Simulation summary

Formula	System	Functional	Remark	Ground-state q_Bader(Ir) [e]	Ir Bader charge (core-hole state, incl. hole charge) [e]
adsorbate-free Ir(111)	surface Ir atom (bonded to 9 Ir, and to 2 C of the adsorbate; 0.2 Å above the adsorbate-free surface's top heavy atom) beside intact adsorbed CoCp2, coverage 0.98 per nm²	r²SCAN on r²SCAN+rVV10 geometries	partly dissociated, with a bond stretched by over 18%; may be in another magnetic state	0.06	-0.10